Simulation summary

crystal; case; method; remark; C_Q(¹⁷O) [MHz]
reduced-density amorphous InGaZnO4 (ρ = 5.53 g cm⁻³); O atom (bonded to 1 In and 2 Ga at 1.82 to 2.20 Å), non-defective cell, melt-quench realization 1; LAK on r2SCAN geometries; "such values missed their lab check; a learned potential made the glass"; 5.97